NaSr₃Sb₂H(1 0 0) surface [#71], 7.1 Å thick by PET-MAD-S 1.6 (machine-learned potential) => γ_surf 0.99 J/m^2
CaIr2B2 [Fddd], (010) surface, 6.9 Å film by r2SCAN => γ_surf 2.01 J/m^2
LaSeO3F [P21/m], (001) surface, 6.7 Å film by r2SCAN => γ_surf 0.47 J/m^2
TaNb₂Mo₃(1 0 0) surface [#35], 9.6 Å thick by PBEsol => γ_surf 3.37 J/m^2
ScZr₂P(0 1 0) surface [#63], 10.4 Å thick by LDA (remark: doubtful: it includes the strain energy of another functional's geometry) => γ_surf 1.68 J/m^2
YScRhPt(1 1 0) surface [#99], 4.7 Å thick by HSE06 (remark: doubtful: it includes the strain energy of another functional's geometry) => γ_surf 1.20 J/m^2
HfNb₂P(0 1 0) surface [#63], 4.9 Å thick by PET-OMat-S (machine-learned potential) => γ_surf 2.17 J/m^2
ScNbCo₂Sb₂(1 1 0) surface [#31], 11.3 Å thick by r2SCAN => γ_surf 2.05 J/m^2